DFT results

Crystal & Symmetry & System & Method & Remark & Result \\
\hline
amorphous HfO$_{2}$ with 6.7 OH per 100 Å² of surface & - & reaction O-H* + HfCl4 → O-HfCl3* + HCl at a full inhibitor layer of pyrrole (bound by pyrrole + OH* → C4H4N* + H2O; 3.3 per nm²), surface cell area 1.19 nm² & HSE06-D3(BJ)//r2SCAN+rVV10 & not checked against measurements; one patch of a glass that a learned potential made & reaction energy including product desorption, relative to the separated reactants -0.46 eV \\
the gas-phase dissociative ionization e⁻ + BiBr2 → BiBr + Br⁺ + 2 e⁻ & - & - & ωB97M-V//ωB97X-D3(BJ) & not checked against measurements & thermodynamic threshold energy at 0 K 13.90 eV \\
Ca$_{2}$HfO$_{4}$ in the Ruddlesden-Popper structure & - & (001) film at 0% biaxial strain, space group Pbca, the ideal Ruddlesden-Popper cell's axes a ≤ b, single domain at 0 K and fixed strain & DFT-PBEsol & not checked against measurements & out-of-plane dielectric constant between fields of ±1 MV/cm 14.4; induced OOP polarization at a bias field of 1 MV/cm 1.19 μC cm⁻²; out-of-plane energy storage density at 1 MV/cm 0.60 J/cm³ \\
amorphous InGaO_x (In/Ga = 3/1) & - & In atom (bonded to 5 O; 3.72 Å from the defect) at an O vacancy holding one H (charge +1; as H on metal; the missing O was bonded to 4 In; nearest metals In at 2.1 Å, In at 2.2 Å, In at 2.3 Å, In at 3.0 Å and Ga at 3.3 Å) & DFT-r2SCAN & such values missed their lab check, which had only other elements; a learned potential made the glass & C_Q(¹¹⁵In) -227 MHz; η$_{Q}$ 0.67 \\
gaseous WF(NH2)⁻ & - & quartet, anion of: amidofluorotungsten & ωB97X-D3(BJ) & - & W–F interatomic distance 1.969 Å; W–N interatomic distance 1.989 Å; F–W–N angle 180 ° \\
aqueous equilibrium [HfCl2(H2O)5]²⁺ + Cl⁻ ⇌ [HfCl3(H2O)5]⁺ & - & - & ωB97M-V/C-PCM//B3LYP-D4 with no outer waters & the same calculation in ωB97M-V/SMD missed its lab check & log stability constant (log₁₀ K) at 25 °C 11.2 \\
TiN & Fm-3m & neutral N vacancy & DFT-r2SCAN & not checked against measurements & defect formation energy with N$_{2}$ as the reference 3.01 eV \\
B-doped m-Hf$_{0.5}$Zr$_{0.5}$O$_{2}$ (P21/c), 12.5 cat% B, with 3.12% compensating O vacancies & - & no applied stress, one SQS realization with cell contents Hf$_{14}$Zr$_{14}$B$_{4}$O$_{62}$ & r2SCAN+rVV10 & - & monoclinic angle 98.7 °; unit-cell volume per cation site 34.47 Å^3 \\
Al$_{5}$Mo & R-3c & point defect V$_\text{Al}$, crystallographic Al site with multiplicity 12 and Wyckoff letter c & r2SCAN + dilute-defect thermodynamics & not checked against measurements & effective defect formation energy in the stoichiometric compound at low temperature 1.15 eV \\
monoclinic (P21/c) Hf0.5Zr0.5O2 with Ce on 6.25% of the cation sites & - & clamped to the polar phase's (001) plane at +3% biaxial strain, in its own lowest orientation, one quasi-random Hf15Zr15Ce2O64 cell & DFT-r2SCAN & not checked against measurements & shortest axis of the pseudocubic unit cell 5.133 Å; intermediate pseudocubic lattice parameter 5.231 Å; largest of the three pseudocubic cell lengths 5.445 Å \\
pristine Co(0001) & - & C atom (in C4H9S; bonded to 3 H and C) of reacted BuSH (split into C4H9S (on Co) and H (on Co)), at a coverage of 1.19/nm² & r2SCAN ΔSCF on r2SCAN+rVV10 geometries & its lab check passed, but had no case like this; other products may be lower; the hole is probably overscreened in this small cell & C 1s XPS peak position on a Fermi-referenced binding-energy scale calibrated with one measured line 284.52 eV \\
amorphous phase of In-Ga-Zn-O with 1:4:1 cation stoichiometry & - & Ga atom (neighbours O at 1.90, 1.90 and 1.91 Å; H at 1.56 Å; nearest metal Ga at 2.92 Å; 1.56 Å from the defect) at an O vacancy holding one H (charge -1; as H on metal; the missing O was bonded to 1 In and 2 Ga; nearest metals Ga at 1.4 Å, In at 1.9 Å, Ga at 2.1 Å, In at 3.4 Å and Ga at 3.5 Å) & HSE06 ΔSCF on r2SCAN geometries & not checked against measurements; a learned potential made the glass; metals trap two of the electrons, and in HSE06 such forms are almost never as stable as charge +1; without the cell's charged background, about 0.2 eV higher per unit of positive charge & gallium 2p core-level binding energy minus its mean value in the film without defects -0.21 eV \\
amorphous In-Ga-Zn oxide (In:Ga:Zn = 4:1:1) & - & In atom (bonded to 5 O at 2.05 to 2.31 Å), defect-free, quenched sample 1 & LAK on r2SCAN geometries & such values missed their lab check, which had only other elements; a learned potential made the glass & C_Q(¹¹⁵In) 227 MHz \\
CH$_{3}$NC(CH$_{3}$)(O)NCH$_{3}$* fragmentation step giving CH$_{3}$NC(CH$_{3}$)O* + CH$_{3}$N* on an Ni(111) slab & - & - & harmonic transition-state theory on rev-vdW-DF2 & this method missed its lab check on barriers & lg(k$_{fwd}$/s⁻¹) at 200 °C 10.9; lg(k$_{fwd}$/s⁻¹) at 300 °C 11.4; lg(k$_{fwd}$/s⁻¹) at 400 °C 11.7; log10 of the site-normalized backward rate constant in s⁻¹ at unit coverages, 300 °C -6.0 \\
HfCl$_{4}$ adsorbate on α-quartz SiO$_{2}$(0001) with 9.7 F atoms nm⁻² & - & molecularly adsorbed at 0.70 per nm² & RPBE-D3//r2SCAN+rVV10 & not checked against measurements & energy of adsorption, negative when adsorption is favorable -0.28 eV \\
an isolated pair of neutral Ar and Ga atoms & - & lowest electronic state found, relative to the separate atoms & scalar-relativistic LDA & not checked against measurements & interatomic potential energy U(r) at r = 1.8 Å 3.770 eV; interatomic potential energy U(r) at r = 2 Å 1.718 eV; interatomic potential energy U(r) at r = 2.2 Å 0.725 eV; interatomic potential energy U(r) at r = 2.4 Å 0.243 eV; interatomic potential energy U(r) at r = 2.6 Å 0.019 eV; interatomic potential energy U(r) at r = 2.8 Å -0.073 eV \\